Compound  Symmetry  Theory  Result
Mg₂PtGaO₆  R3  HSE06 hybrid DFT  max. abs. magnetic moment per Pt atom (within atomic spheres) 0.35 Bohr magnetons; max. abs. magnetic moment per O atom (within atomic spheres) 0.11 Bohr magnetons
RbNaRu₂O₈  P2/c  HSE06 hybrid DFT  max. abs. magnetic moment per Ru atom (within atomic spheres) 0.38 Bohr magnetons; max. abs. magnetic moment per O atom (within atomic spheres) 0.12 Bohr magnetons
CrI₂·2H₂O  C2/m  HSE06 hybrid DFT  max. abs. magnetic moment per Cr atom (within atomic spheres) 3.13 Bohr magnetons
K₃NaCo₂Cl₈  P3̄m1  HSE06 hybrid DFT  max. abs. magnetic moment per Co atom (within atomic spheres) 2.57 Bohr magnetons